First-principles data

V$_4$Mo$_3$(0001) (space group R$\bar{3}$m, No. 166), 6.2 Å film | r²SCAN+SOC | density of states within about 0.2 eV of the Fermi level 1.451 states/eV per atom
MgNi$_2$In(10$\bar{1}$0) (space group P6$_3$/mmc, No. 194), 11.1 Å film | LDA | density of states within about 0.2 eV of the Fermi level 0.698 states/eV per atom
KRh$_2$As$_2$(100) (space group I4/mmm, No. 139), 7.9 Å film | MS0 | density of states within about 0.2 eV of the Fermi level 0.670 states/eV per atom
Y$_4$ScAg$_5$(110) (space group P4/mmm, No. 123), 9.9 Å film | HSE06 | density of states within about 0.2 eV of the Fermi level 0.780 states/eV per atom
Nb2CN (space group Cmc21) | r²SCAN+SOC | density of states within about 0.2 eV of the Fermi level 0.499 states/eV per atom
MoCoNi$_2$(001) (space group Cmcm, No. 63), 4.1 Å film | HSE06 | density of states within about 0.2 eV of the Fermi level 0.342 states/eV per atom
ZnAl3 (space group C2/m) | vdW-DF3-opt1 | density of states within about 0.2 eV of the Fermi level 0.367 states/eV per atom | mean Fermi velocity 11.06 10⁵ m/s
PtSbAs(100) (space group P2$_1$/c, No. 14), 12.5 Å film | r²SCAN+SOC | density of states within about 0.2 eV of the Fermi level 0.264 states/eV per atom
RbPdF$_6$, thin (11$\bar{2}$0)-oriented layer, about 8 Å thick (on the ordered crystal's own axes), with Br for the outermost F | HSE06 (remark: doubtful: the average over energy may be far from the value at the Fermi level itself, and can even change the other way) | density of states within about 0.2 eV of the Fermi level 0.567 states/eV per atom
MgRuCoSi(110) (space group F$\bar{4}$3m, No. 216), 12.3 Å film | r²SCAN | density of states within about 0.2 eV of the Fermi level 0.652 states/eV per atom
ScV$_4$Ru$_5$(110) (space group P4/mmm, No. 123), 6.4 Å film | GGA-PBEsol | density of states within about 0.2 eV of the Fermi level 0.898 states/eV per atom
L10 AuCu(101) (space group P4/mmm, No. 123), 6.6 Å film | WC | density of states within about 0.2 eV of the Fermi level 0.307 states/eV per atom
WSi$_3$C$_4$ (space group Cm, No. 8) | r²SCAN | density of states within about 0.2 eV of the Fermi level 0.269 states/eV per atom
Sc$_5$GeS$_4$, thin (110)-oriented layer, about 12 Å thick ({210} on the underlying cubic axes), with Y for the outermost Sc | HSEsol+SOC | density of states within about 0.2 eV of the Fermi level 0.377 states/eV per atom
Pt$_4$GaSn(101) (space group P4/mmm, No. 123), 3.4 Å film | HSE06 | density of states within about 0.2 eV of the Fermi level 0.191 states/eV per atom
VW$_8$(100) (space group I4/mmm, No. 139), 14.1 Å film | r²SCAN+rVV10 | density of states within about 0.2 eV of the Fermi level 0.667 states/eV per atom
Cr4Ga (space group I4/m) | LDA | density of states within about 0.2 eV of the Fermi level 0.720 states/eV per atom
MgRhCuSn(110) (space group F$\bar{4}$3m, No. 216), 6.7 Å film | r²SCAN+SOC (remark: doubtful) | density of states within about 0.2 eV of the Fermi level 0.481 states/eV per atom
Ti$_2$NbRu$_6$Al$_3$(10$\bar{1}$0) (space group P$\bar{3}$m1, No. 164), 3.7 Å film | GGA-PBEsol | density of states within about 0.2 eV of the Fermi level 1.012 states/eV per atom
TiNbMoZn (space group P4mm), (110) surface, 4.6 Å film | LDA | density of states within about 0.2 eV of the Fermi level 1.095 states/eV per atom
Ni3In (space group Pm-3m), (311) surface, 5.6 Å film | HSE06 | density of states within about 0.2 eV of the Fermi level 0.243 states/eV per atom | spin polarisation near the Fermi level -5.93 %
ScRh6Ga5 (space group Cmmm), (010) surface, 12.8 Å film | MS0 | density of states within about 0.2 eV of the Fermi level 0.398 states/eV per atom
Ti5In2Sn (space group I4/mmm), (100) surface, 6.2 Å film | HISS | density of states within about 0.2 eV of the Fermi level 0.547 states/eV per atom
ZrVS4 (space group Pc), (010) surface, 12.0 Å film | BLYP | density of states within about 0.2 eV of the Fermi level 0.307 states/eV per atom | spin polarisation near the Fermi level 99.43 % | largest spin moment on one atom 1.504 μB